DFT results

The (11-22) surface of trigonal BiGeAsO6 (space group P312) was studied in r2SCAN meta-GGA, where its surface energy equals 0.78 J/m².

rhombohedral InSiSe3 (space group R-3) was studied in HSE06+D3, where its frequency of the strongest Raman line in HSE06 equals 169 cm⁻¹, its scattering efficiency of the strongest Raman line above 50 cm⁻¹ in HSE06 equals 5883.1 10⁻⁹ per cm and steradian, its scattering efficiency of all the Raman lines above 50 cm⁻¹, longitudinal ones aside, in HSE06 equals 7457.3 10⁻⁹ per cm and steradian, its share of the strongest Raman line in the spectrum's area, in HSE06 equals 79 % and its highest vibration at Γ, without the longitudinal shift, in HSE06 equals 559 cm⁻¹.

orthorhombic BeH2 (space group Cmce) was studied in rev-vdW-DF2, where its density equals 0.96 g/cm³ and its energy above competing phases equals 122 meV/atom. Experiment gives BeH2 (amorphous) a density of 0.65 g/cm³ (298 K).

tetragonal ordered Mg0.5Zn0.5O (space group P-4m2) (temperature: 300) was studied in r2SCAN meta-GGA, where its lattice thermal conductivity along c at 300 K by the Boltzmann equation in r2SCAN equals 33.68 W/(m K).